Simulation summary

We ran PET-OMat-S (machine-learned potential) on YScB4 (P6/mmm) and found that its bulk modulus B0 is 158 GPa. When PF3 (Ama2) (at 2 GPa) is calculated with HSE06+D3(BJ), the calculated minimum vertical band gap is 7.404 eV. We ran DFT-r2SCAN on TiTa3Si2 (Fmm2) and found that its volume per atom is 15.8 Å3/atom. We ran rev-vdW-DF2 on CsSrIrH6 (F-43m) and found that its volume per atom is 15.2 Å3/atom. When MgZnCd2S3Se (Cm) is calculated with r2SCAN+D4, the calculated Eg is 2.02 eV. When NaGaTe2 (P-3m1) is calculated with PET-OMat-S (machine-learned potential), the volume per atom is 28.5 Å3/atom. When In2BP2Sb (P3m1) is calculated with DFT-r2SCAN, the lowest zone-center optical phonon frequency (negative if imaginary) is 26.83 cm-1. We ran DFT-r2SCAN on TiTa2CN2 (P-3m1) and found that its formation energy from the elements is -1.25 eV atom⁻¹. When AlInGa2N2As2 (Pm) is calculated with DFT-PBEsol, the density of states within about 0.2 eV of the Fermi energy is 0.027 states/eV per atom. When CdZnIn4O8 (R3m) (+1.6% biaxial strain in the (0001) plane, other dimensions held) is calculated with DFT-PBEsol (remark: without LO-TO splitting), the top zone-centre optical mode is 584 cm-1. When In2AlPSb2 (I-4m2) (on the lattice of In2GaPSb2) is calculated with DFT-PBEsol, the calculated minimum vertical band gap is 0.233 eV. We ran DFT-r2SCAN on B4P3Sb (Amm2) (-0.75% uniaxial strain along [001]) and found that its longest Sb bond length in the first coordination shell is 2.186 Å and its average strain perpendicular to the loading direction is 0.144 %. We ran DFT-r2SCAN on LaZnSn2Si (I4mm) and found that its formation energy from the elements is -0.27 eV atom⁻¹. When MgHgSi2P4 (I-4) is calculated with WC, the CBM effective mass is 0.31 m_e. We ran SG4 on LuAlSi2 (P-3m1) and found that its formation energy from the elements is -0.45 eV atom⁻¹. When BaIrSnO6 (P312) is calculated with DFT-r2SCAN (remark: not the ground state), the magnetic moment per atom is 0.33 μ_B/atom.